First-principles data

Calculations on gaseous MoO2(OEt)⁻ (singlet, anion of: ethoxodioxomolybdenum) with B2GP-PLYP-D3(BJ)//ωB97X-D3(BJ) yield a relative electronic energy of the triplet (singlet = 0) of 0.36 eV.
With ωB97X-D3(BJ), we obtain for the gas-phase reaction Ru(dmbd)(CO)2 + cyclo[NHSiH2NHSiH2] → RuH(cyclo[NSiH2NHSiH2])(dmbd)(CO)2 (second reactant: a molecular model of a silazane ring of two Si; surface modeled: silicon nitride; dmbd: 2,3-dimethylbutadiene) a hydrogen–nitrogen distance across the broken bond in the product of 2.53 Å, a Mayer's bond order for the ruptured hydrogen-nitrogen bond in the reaction product of 0.00, a length of the newly formed Ru–H bond in the product of 1.58 Å, a Mayer bond order of the new Ru-H bond in the product of 0.87, a length of the newly formed Ru–N bond in the product of 2.10 Å and a Mayer bond order of the new Ru-N bond in the product of 0.52.
With B2GP-PLYP-D3(BJ)//ωB97X-D3(BJ), we obtain for gaseous Mo(PH3) (name: (phosphine)molybdenum) (remark: not checked against measurements; the ion is at best metastable) a vertical photodetachment energy of the anion of 0.31 eV.
With rev-vdW-DF2//r²SCAN+rVV10, we obtain for adsorbed Mo(CO)6 on clean MgO(100) (molecular adsorbate, areal density 0.71 nm⁻²) (remark: not checked against measurements; a bond of the surface opens) an adsorption energy (negative if bound) of -0.26 eV.
Calculations on pseudomorphic Hf on a MoS2 monolayer with DFT (PBEsol) (remark: the same calculation in r2SCAN+rVV10 missed its lab check on wetting) yield a layer 1 addition energy per atom, relative to the equilibrium bulk metal (negative: wets) of 0.91 eV, a formation energy per atom of monolayer 2 relative to the unstrained bulk metal of -0.22 eV, a formation energy per atom of monolayer 3 relative to the unstrained bulk metal of 0.02 eV, a Δγ for the first monolayer, bulk-metal reference of 1.71 J/m^2 and a first-layer binding energy per atom with respect to isolated gas-phase atoms (positive if bound) of 6.15 eV.
Calculations on OH on bare alpha-Al2O3(0001) (molecular adsorbate, areal density 0.73 nm⁻²) with RPBE-D3//r²SCAN+rVV10 (remark: not checked against measurements) yield an adsorption energy (negative if bound) of -2.20 eV.
Calculations on the aqueous cleavage of the In-O bond of In(OH)2(H2O)-OIn(OH)2(H2O) (a cluster model of In2O3) by HF2⁻ with NH4⁺ (3 further explicit waters, etchant at 1 mol/L, its parts already together, a path on which the metal first binds the new group) with ωB97M-V/SMD//B3LYP-D4 (remark: this method missed its lab check; no saddle was found, so a constrained structure stands in for it; includes the metal's uptake of water; the metal may hold too few waters; forms with a further bridge, which can be much lower, were left out) yield an electronic energy of TS2 (In-O bond cleavage) relative to the separated reactants of -108.6 kJ mol⁻¹.
With HSE06-D3(BJ)//r²SCAN+rVV10, we obtain for the reaction GaCH3(g) + H* → GaH(CH3)* (insertion in a surface bond) at a surface Al atom on H-covered (0001) surface of AlN (H coverage of 3/4 monolayer, surface supercell of 1.00 nm²) (remark: not checked against measurements; other bonds change too; the saddle may be that of another motion) an activation energy of the reverse reaction of 1.44 eV.
Calculations on the reaction Zn* + 2 F* + CF3COOH(g) → Zn vacancy + ZnF(CF3COO)(g) + HF(g) at a top Zn atom (originally bonded to 4 F and 1 O) on fluorine-passivated wurtzite ZnO(10-10) with 11.9 fluorine atoms per nm² (1.34 nm² surface cell) with HSE06-D3(BJ)//r²SCAN+rVV10 (remark: r2SCAN+rVV10 missed its lab check on which materials etch; the surface is metastable, as it has a lower form) yield a net reaction energy per atom removed of 2.46 eV.
With r²SCAN ΔSCF, we obtain for an O atom (neighbours Ga at 2.03 Å (which has 5 O), In at 2.08 Å (5 O), In at 2.11 Å (6 O), Ga at 2.12 Å (6 O)) in amorphous In-Ga-O with In:Ga = 1:2 (melt-quench model no. 2, without defects) (remark: not checked against measurements; a learned potential made the glass) an oxygen 1s core-level binding energy minus its mean value in the film without defects of -0.59 eV.
With r²SCAN+rVV10 with HSE06 band edges, we obtain for interstitial Cu in As2Se3 (C2/m) (remark: a lower state may be missing; such peaks were too low in GaN; this method missed its lab check on levels) a photoluminescence peak energy for radiative recombination of a valence-band hole with the defect in charge state -1 of 0.30 eV.
With transition-state theory on rev-vdW-DF2//r²SCAN+rVV10, we obtain for HfCl4 adsorbed on adsorbate-free (111) surface of CoSi2 whose outermost trilayer is Si-Co-Si (supercell area 1.10 nm², p_gas = 10 Pa) (remark: not checked against measurements) a log10 of the fractional coverage of physisorbed or chemisorbed intact molecules in equilibrium with the gas at 250 °C, not counting reactions of -6.4.